Ti₅AuSb₃ (P6₃/mcm) / DFT (r2SCAN) / N_3d(EF) of Ti in states/(eV·Ti atom) 0.65 / N_5d(EF) of Au in states/(eV·Au atom) 0.098 / N_5s(EF) of Sb in states/(eV·Sb atom) 0.006 / N_5p(EF) of Sb in states/(eV·Sb atom) 0.059
Pd8AuAl2 (Immm) / DFT (r2SCAN) / interband ε2 at 0.5 eV 74 / interband ε2 at 0.75 eV 61 / interband ε2 at 1 eV 42 / interband ε2 at 1.25 eV 33 / interband ε2 at 1.5 eV 27 / interband ε2 at 2 eV 20